Computed values

BeCdSn$_{2}$As$_{4}$ (space group I$\bar{4}$) by LDA (remark: without LO-TO splitting) → ω$_{max}$(Γ) 506 cm⁻¹
MgLa$_{2}$Al (space group Fm$\bar{3}$m) by PBEsol → volume 28 Å^3/atom
PbSn3Se3S (space group Amm2) by r2SCAN → volumetric mass density 6.271 g/cm3, mean nearest-neighbour (NN) spacing 2.860 Å, lattice parameter a 4.227 Å, lattice constant b 12.03 Å, lattice parameter c 8.669 Å, mean Se–neighbor distance (6 nearest neighbors) 3.043 Å
ordered Hf$_{0.5}$Zr$_{0.5}$Mn$_{2}$ (space group F$\bar{4}$3m), +1% uniaxial strain along [110] by PBEsol+SOC → theoretical energy gap 0.0 eV